Calculated properties

Crystal & Case & Method & Remark & Bond dissociation energy at 0 K [eV] \\
\hline
gas-phase dissociation V(OMe)3 → V(OMe)2 + OCH3 & - & CCSD(T)//ωB97X-D3(BJ) & not checked against measurements & 3.55 \\
gas-phase dissociation CrO2(OH)(OtBu) → CrO2(OH) + OtBu & - & PBE0-D3(BJ)//ωB97X-D3(BJ) & not checked against measurements; the double hybrid and the other functionals disagree & 3.01 \\
gas-phase dissociation Zr(SiMe3)(OMe)3 → Zr(OMe)3 + SiMe3 & - & B2GP-PLYP-D3(BJ)//ωB97X-D3(BJ) & not checked against measurements & 2.61 \\
gas-phase dissociation Cu(nacnac)(N2) → Cu(nacnac) + N2 & nacnac: N,N'-dimethyl-2,4-pentanediiminato & B2GP-PLYP-D3(BJ)//ωB97X-D3(BJ) & not checked against measurements & 0.64 \\
gas-phase dissociation PdCpH → PdH + Cp & - & CCSD(T)//ωB97X-D3(BJ) & not checked against measurements & 2.23 \\
gas-phase dissociation Te(tBu)Cl → Te(tBu) + Cl & - & B2GP-PLYP-D3(BJ)//ωB97X-D3(BJ) & not checked against measurements & 2.67 \\
the gas-phase dissociation Cu(acac)(PMe3) → Cu(PMe3) + acac & acac: acetylacetonato & B2GP-PLYP-D3(BJ)//ωB97X-D3(BJ) & not checked against measurements & 4.58 \\
gas-phase dissociation Ga(OH)(Me-amd)2 → Ga(Me-amd)2 + OH & Me-amd: N,N'-dimethylacetamidinato & PBE0-D3(BJ)//ωB97X-D3(BJ) & not checked against measurements & 4.44 \\